Computed values

| Compound | Symmetry | Case | Functional | Remark | Result |
|---|---|---|---|---|---|
| ZrNbW2N4 | P-6m2, hexagonal | - | rev-vdW-DF2 | - | density of states within about 0.4 eV of the Fermi energy 0.286 states/eV per atom |
| perovskite LaNiO3 | R-3c, rhombohedral | rhodium dopant on a nickel site, 25% Rh doping | PBEsol | - | density of states within about 0.4 eV of the Fermi energy 0.468 states/eV per atom; spin polarization P close to the Fermi level -7.64 %; net magnetic moment of the simulation cell (spin only) 1.134 μ_B; largest local spin magnetic moment μ_spin 0.434 μ_B |
| ZrMnRh2 | Fm-3m, cubic | neutral manganese on the rhodium site, 32-atom supercell | EV93 | - | density of states within about 0.4 eV of the Fermi energy 0.507 states/eV per atom; spin polarization P close to the Fermi level -27.51 %; net magnetic moment of the simulation cell (spin only) 39.74 μ_B; largest local spin magnetic moment μ_spin 3.924 μ_B |
| Rh2PtSn | P4/mmm, tetragonal | - | PBEsol | - | density of states within about 0.4 eV of the Fermi energy 0.839 states/eV per atom |
| WTiO4 | I-4m2 | N substituting for O (next to 2 Ti and 1 W), 12.5% N | HSE06 | doubtful: the cells may differ in a second way, such as a distortion that only some of them made, so their differences needn't come from the stated change | density of states within about 0.4 eV of the Fermi energy 0.080 states/eV per atom |
| Cu3SbTe2Se2 | C2, monoclinic | - | PBEsol | - | density of states within about 0.4 eV of the Fermi energy 0.401 states/eV per atom; alloy formation enthalpy from the I-42m parent compounds Cu3SbSe4 and Cu3SbTe4 6.024 meV atom⁻¹ |
| L12-ordered Au3Cu | - | tungsten dopant on a gold site, 1/24 substitution | HSE06 | - | density of states within about 0.4 eV of the Fermi energy 0.314 states/eV per atom |
| CsCl-type RhIn | Pm-3m | Cd substituting for In, 1 in 16 | PBEsol | - | density of states within about 0.4 eV of the Fermi energy 0.472 states/eV per atom |